DFT results

At the r²SCAN molecular dynamics level, the W primary knock-on atom (PKA) in Se2 W1 (2H, atom with 6 Se neighbours, 150-atom supercell, 0 K, lattice constants from r2SCAN+rVV10, PKA direction ≈3° from [-1010], 38° from the direction to a bonded neighbour, path passing 1.6 Å from the W atom 2.9 Å along it, one MD run with a 42.8 eV PKA) shows a ΔE_pot at 1060.85 fs (relative to the pristine crystal) of 18.14 eV and a ΔE_pot at 1585.16 fs (relative to the pristine crystal) of 15.58 eV. At the r²SCAN molecular dynamics level, the Ga primary knock-on atom (PKA) in As2 Ga1 In1 (ZB with CuAu ordering, 4 As nearest neighbours, 144-atom cell, 0 K, PKA direction ~3° off [100], 51° off the nearest-neighbour bond, straight-line miss distance 1.9 Å at the As atom 4.5 Å ahead, single run at 17.2 eV) shows a ΔE_pot at 58.63 fs (relative to the pristine crystal) of 7.09 eV, a ΔE_pot at 87.43 fs (relative to the pristine crystal) of 9.79 eV, a ΔE_pot at 130.37 fs (relative to the pristine crystal) of 10.17 eV, a ΔE_pot at 193.68 fs (relative to the pristine crystal) of 13.73 eV, a ΔE_pot at 291.18 fs (relative to the pristine crystal) of 10.56 eV and a ΔE_pot at 440.26 fs (relative to the pristine crystal) of 9.47 eV. At the r²SCAN molecular dynamics level, the Ga primary knock-on atom (PKA) in Ga1 N1 (P6_3mc, no. 186) (wurtzite lattice, 4 N nearest neighbours, simulation cell of 192 atoms at 0 K, initial velocity at roughly 3° to [11-20] and 33° to the direction towards a bonded neighbour, along a line passing 0.2 Å from the Ga atom 3.2 Å in front, a single 74 eV recoil event) (remark: the pseudopotentials are a few % off in the closest collision) shows a ΔE_pot at 57.84 fs (relative to the pristine crystal) of 40.03 eV, a ΔE_pot at 85.84 fs (relative to the pristine crystal) of 48.52 eV, a ΔE_pot at 129.03 fs (relative to the pristine crystal) of 46.87 eV, a ΔE_pot at 193.81 fs (relative to the pristine crystal) of 39.15 eV, a ΔE_pot at 290.8 fs (relative to the pristine crystal) of 34.46 eV and a ΔE_pot at 434.26 fs (relative to the pristine crystal) of 23.97 eV. At the PBEsol on r²SCAN geometries level, a recoiling B atom in BN (hexagonal BN structure, bonded to 3 N, 192-atom cell at 0 K, at r2SCAN+rVV10's lattice, kicked about 3° off [11-20], 33° from pointing at a bonded neighbour, on a line that passes 0.1 Å from the B atom 2.5 Å ahead, one trajectory after a recoil of 81 eV) (remark: not checked against measurements) shows a trajectory's peak potential energy above that of the defect-free crystal of 54.64 eV. At the r²SCAN molecular dynamics level, the Sb primary knock-on atom (PKA) in Ga1 Sb1 (F-43m, no. 216) (E_PKA = 14.3 eV, one run, T = 0 K, 144 atoms, CN = 4 (Ga), initial velocity along [-0.2 -1 -0.57], 29° off the PKA→bonded neighbor vector, impact parameter b = 1.3 Å to Ga 2.3 Å ahead) shows a ΔE_pot at 865.62 fs (relative to the pristine crystal) of 7.18 eV. At the HSE06 on r²SCAN geometries level, the N primary knock-on atom (PKA) in N2 O1 Si2 (sinoite lattice with c < b < a, 3-fold Si-coordinated site, cell size 200 atoms, temperature 0 K, [0.24 -0.08 -1] knock-on, 35° off the vector to a bonded neighbour, Si atom 1.4 Å ahead with a lateral offset of 1.0 Å, one simulation with 20.6 eV transferred to the struck atom) (remark: not checked against measurements) shows a trajectory's peak potential energy above that of the defect-free crystal of 17.26 eV. At the PBEsol on r²SCAN geometries level, a recoiling Te atom in Sb2Te3 (tetradymite structure, bonded to 6 Sb, 140-atom cell at 0 K, at r2SCAN+rVV10's lattice, kicked about 3° off [10-10], 36° from pointing at a bonded neighbour, on a line that passes 1.9 Å from the Sb atom 2.6 Å ahead, one trajectory after a recoil of 10.9 eV) (remark: not checked against measurements) shows a trajectory's peak potential energy above that of the defect-free crystal of 7.30 eV. At the r2SCAN level, the O primary knock-on atom (PKA) in Ga1 In1 O4 Zn1 (layered, Ga/Zn-ordered structure, axes b < a < c, bonded to 2 Ga and 2 Zn, 182-atom cell at 0 K, kicked about 3° off [-100], 58° from pointing at a bonded neighbour, on a line that passes 0.5 Å from the Ga atom 3.9 Å ahead, one trajectory after a recoil of 24.8 eV) (remark: not checked against measurements; may be off, as a trajectory didn't conserve energy well) shows a trajectory's peak potential energy above that of the defect-free crystal of 18.88 eV. According to r²SCAN molecular dynamics, the Si primary knock-on atom (PKA) in O2 Si1 (α-quartz form, 0 K, 180-atom system, one knock-on event transferring 35.7 eV in the [0.27 -1 0.73 -0.64] direction to an atom with 4 bonded O neighbours, aimed 49° away from one, initial line of flight missing the O site 3.3 Å ahead by 1.2 Å) has a ΔE_pot at 3.59 fs (relative to the pristine crystal) of 5.03 eV, a ΔE_pot at 5.07 fs (relative to the pristine crystal) of 7.14 eV, a ΔE_pot at 7.4 fs (relative to the pristine crystal) of 8.37 eV, a ΔE_pot at 10.76 fs (relative to the pristine crystal) of 10.95 eV, a ΔE_pot at 16.24 fs (relative to the pristine crystal) of 15.96 eV and a ΔE_pot at 24.93 fs (relative to the pristine crystal) of 20.78 eV.